Computed values

According to PBEsol (partly with r2SCAN force constants) + T-matrix and Boltzmann transport, an yttrium atom occupying a magnesium lattice site in Mg1 O1 in Fm$\bar{3}$m (N$_{defect}$ = 1e20 cm^-3, charge state +1, free-carrier scattering omitted) (remark: the same calculation in r2SCAN missed its lab check on dopants that give free carriers; the defect's scattering is probably a little low) has a relative reduction in κ$_{ph}$ (300 K) of 27 % and a 300 K thermal resistivity rise due to defects of 6.8 m K/kW. At the transition-state theory on RPBE level, a lone Ir adatom on a double pseudomorphic Cu layer supported on Ir(111) (remark: not checked against measurements; the adatom is metastable, as it's lower once it enters or rearranges the surface; it's partly embedded in the top layer; the added element's arrangement is assumed; the prefactor is assumed, and may be tenfold off; only a scale, as the barrier is under 3 kT) shows a per-path rate constant for adatom exchange with a surface atom at 250 °C of 1e+12 s⁻¹ and a per-path rate constant for adatom exchange with a surface atom at 400 °C of 2.2e+12 s⁻¹.